## AlB7N8 (Imm2, no. 44)
GFN1-xTB (tight binding) results
remark: doubtful: it relaxed to a cell whose proportions differ from the given one's by over 8%
mean atomic volume: 10.8 Å3/atom

## ordered Hf0.25Ti1.75N (Imm2, no. 44)
GGA-PBEsol results
mean atomic volume: 12.4 Å3/atom